Formula	Space group	experiment	Method	Result
orthorhombic RaSrPb₂O₆	Pmc2₁	-	r2SCAN	density of states effective mass for electrons 0.60 m0; Nc at 300 K 1.2e+19 cm^-3; spacing of the two lowest CBs 2.24 eV; hole mass 2.0 m0; mdh* 6.1 m0; effective valence band density of states (300 K) 3.7e+20 cm^-3
Pb3(SeO3)2I2	C2/c	-	r2SCAN	density of states effective mass for electrons 0.55 m0; Nc at 300 K 1e+19 cm^-3; spacing of the two lowest CBs 0.21 eV; hole mass 2.0 m0; mdh* 4.6 m0; effective valence band density of states (300 K) 2.5e+20 cm^-3
tetragonal Mg₂RuO₄	P4₁22	-	r2SCAN	density of states effective mass for electrons 23 m0; Nc at 300 K 2.7e+21 cm^-3; separation between the lowest conduction band and the next one of the same spin 0.00 eV; hole mass 6.7 m0; mdh* 8.6 m0; effective valence band density of states (300 K) 6.3e+20 cm^-3
hexagonal LiClO₄·3H₂O	P6₃mc	-	r2SCAN+rVV10	density of states effective mass for electrons 0.58 m0; Nc at 300 K 1.1e+19 cm^-3; spacing of the two lowest CBs 1.48 eV; hole mass 15 m0; mdh* 17 m0; effective valence band density of states (300 K) 1.7e+21 cm^-3
monoclinic NaSb(PO₄)₂	C2/m	-	r2SCAN	density of states effective mass for electrons 1.0 m0; Nc at 300 K 2.7e+19 cm^-3; spacing of the two lowest CBs 3.59 eV; hole mass 2.3 m0; mdh* 3.2 m0; effective valence band density of states (300 K) 1.4e+20 cm^-3
orthorhombic MnSbO₄	Cmmm	-	r2SCAN+U	density of states effective mass for electrons 15 m0; Nc at 300 K 1.4e+21 cm^-3; separation between the lowest conduction band and the next one of the same spin 1.28 eV; hole mass 3.7 m0; mdh* 7.1 m0; effective valence band density of states (300 K) 4.8e+20 cm^-3
triclinic Se₂F	P1	-	r2SCAN+rVV10	density of states effective mass for electrons 2.3 m0; Nc at 300 K 8.7e+19 cm^-3; spacing of the two lowest CBs 0.40 eV; hole mass 0.36 m0; mdh* 0.87 m0; effective valence band density of states (300 K) 2e+19 cm^-3
tetragonal CsTlGeBr₂Cl₂	I4mm	-	r2SCAN+rVV10	density of states effective mass for electrons 1.0 m0; Nc at 300 K 2.5e+19 cm^-3; spacing of the two lowest CBs 0.00 eV; hole mass 0.22 m0; mdh* 0.72 m0; effective valence band density of states (300 K) 1.5e+19 cm^-3
triclinic TaBrCl₄	P1̄	-	r2SCAN+rVV10	density of states effective mass for electrons 9.7 m0; Nc at 300 K 7.6e+20 cm^-3; spacing of the two lowest CBs 0.06 eV; hole mass 11 m0; mdh* 12 m0; effective valence band density of states (300 K) 1.1e+21 cm^-3
K2RhBr5	Cmcm	-	r2SCAN+rVV10	density of states effective mass for electrons 1.6 m0; Nc at 300 K 5.3e+19 cm^-3; spacing of the two lowest CBs 0.89 eV; hole mass 4.2 m0; mdh* 8.7 m0; effective valence band density of states (300 K) 6.5e+20 cm^-3
triclinic Li₂AgNpCl₈	P1̄	-	r2SCAN+rVV10	density of states effective mass for electrons 2.6 m0; Nc at 300 K 1.1e+20 cm^-3; separation between the lowest conduction band and the next one of the same spin 1.18 eV; ΔE from CBM to opposite-spin CBM 1.73 eV; hole mass 8.6 m0; mdh* 5.2 m0
triclinic K₄MnO₄	P1̄	-	r2SCAN+U	density of states effective mass for electrons 2.5 m0; Nc at 300 K 9.8e+19 cm^-3; separation between the lowest conduction band and the next one of the same spin 0.09 eV; ΔE from CBM to opposite-spin CBM 0.96 eV; hole mass 9.7 m0; mdh* 8.6 m0
orthorhombic MnWO₃Cl₂	Cmcm	-	r2SCAN+U	density of states effective mass for electrons 2.0 m0; Nc at 300 K 7.2e+19 cm^-3; separation between the lowest conduction band and the next one of the same spin 0.03 eV; hole mass 2.8 m0; mdh* 6.3 m0; effective valence band density of states (300 K) 3.9e+20 cm^-3
Ba4Pt3O9	P1	-	r2SCAN	density of states effective mass for electrons 4.9 m0; Nc at 300 K 2.7e+20 cm^-3; spacing of the two lowest CBs 0.01 eV; hole mass 6.0 m0; mdh* 6.4 m0; effective valence band density of states (300 K) 4.1e+20 cm^-3
monoclinic Ca₂ScCrO₆	P2₁/c	-	r2SCAN+U	density of states effective mass for electrons 0.72 m0; Nc at 300 K 1.5e+19 cm^-3; separation between the lowest conduction band and the next one of the same spin 0.06 eV; ΔE from CBM to opposite-spin CBM 1.05 eV; hole mass 3.2 m0; mdh* 2.4 m0
ScOF	Fddd	-	r2SCAN	density of states effective mass for electrons 3.2 m0; Nc at 300 K 1.5e+20 cm^-3; spacing of the two lowest CBs 0.00 eV; hole mass 2.2 m0; mdh* 8.6 m0; effective valence band density of states (300 K) 6.3e+20 cm^-3
monoclinic Sr₂PaCl₈	C2/m	-	r2SCAN+rVV10	density of states effective mass for electrons 5.3 m0; Nc at 300 K 3e+20 cm^-3; separation between the lowest conduction band and the next one of the same spin 0.00 eV; ΔE from CBM to opposite-spin CBM 0.47 eV; mdh* 19 m0; effective valence band density of states (300 K) 2.1e+21 cm^-3
monoclinic P₃TeO₉	Cc	-	r2SCAN	density of states effective mass for electrons 13 m0; Nc at 300 K 1.2e+21 cm^-3; separation between the lowest conduction band and the next one of the same spin 0.00 eV; ΔE from CBM to opposite-spin CBM 1.57 eV; hole mass 26 m0; mdh* 16 m0
tetragonal germanium (Ge)	P4₂/mnm	Ge (diamond, Fd-3m): hole mass = 0.34 m_e (300 K, density-of-states)	r2SCAN	density of states effective mass for electrons 0.46 m0; Nc at 300 K 7.8e+18 cm^-3; spacing of the two lowest CBs 0.00 eV; hole mass 0.51 m0; mdh* 1.8 m0; effective valence band density of states (300 K) 6e+19 cm^-3
rhombohedral K₃La₃HfSe₈	R3̄m	-	r2SCAN+rVV10	density of states effective mass for electrons 0.78 m0; Nc at 300 K 1.7e+19 cm^-3; spacing of the two lowest CBs 0.33 eV; hole mass 1.1 m0; mdh* 2.2 m0; effective valence band density of states (300 K) 7.9e+19 cm^-3
BaSrHfS4	I4mm	-	r2SCAN+rVV10	density of states effective mass for electrons 0.90 m0; Nc at 300 K 2.2e+19 cm^-3; spacing of the two lowest CBs 0.99 eV; hole mass 0.92 m0; mdh* 2.0 m0; effective valence band density of states (300 K) 7.1e+19 cm^-3
cubic Tl₂CuCrBr₆	Fm3̄m	-	r2SCAN+U+rVV10	density of states effective mass for electrons 0.91 m0; Nc at 300 K 2.2e+19 cm^-3; separation between the lowest conduction band and the next one of the same spin 0.52 eV; hole mass 0.69 m0; mdh* 3.2 m0; effective valence band density of states (300 K) 1.4e+20 cm^-3
monoclinic CaPbAc₂O₆	P2₁/c	-	r2SCAN	density of states effective mass for electrons 0.57 m0; Nc at 300 K 1.1e+19 cm^-3; spacing of the two lowest CBs 0.28 eV; hole mass 1.6 m0; mdh* 1.5 m0; effective valence band density of states (300 K) 4.4e+19 cm^-3
Na6O(AsO4)I	F-43m	-	r2SCAN	density of states effective mass for electrons 0.40 m0; Nc at 300 K 6.3e+18 cm^-3; spacing of the two lowest CBs 2.82 eV; mdh* 46 m0; effective valence band density of states (300 K) 7.8e+21 cm^-3; E(VB) − E(VB−1) 0.00 eV